Computed values

Task: estimate the r²SCAN+D3(BJ)-ATM result for a substitutional In impurity at the Ag site in Mg₄La₅Ag [P4/mmm] (1 in every 4 substituted).
Answer: average DOS within approximately ±0.4 eV of the Fermi level 1.007 states/eV per atom

Task: estimate the r²SCAN+rVV10 result for a neutral O vacancy (next to 2 Hf and 1 Ti) in HfTi₂SiO₈ [P2/m] (48-atom supercell, elemental reference states).
Answer: formation energy 6.4 eV

Q: What does DFT (PBEsol) give for Y6Cu2ZnAg3 [I4mm]?
A: The average DOS within approximately ±0.4 eV of the Fermi level is 0.827 states/eV per atom, the modulus of rigidity (Hill average) is 33.23 GPa, the modulus of elasticity (Hill average) is 86.87 GPa, the maximum phonon frequency at Γ (simulation cell) is 159.9 cm^-1, the Voigt-Reuss-Hill Poisson ratio ν_VRH is 0.307 and the polycrystalline longitudinal sound velocity is 4.236 km s⁻¹.

Q: What does r2SCAN meta-GGA give for a neutral Nb vacancy (site 5 of 5) in Nb₁₂PtSn₃ [Pmmm] (periodic cell with 32 atoms)?
A: The mean outward displacement of first-shell atoms from the defect site is -0.004 Å and the maximum host-atom displacement is 0.128 Å.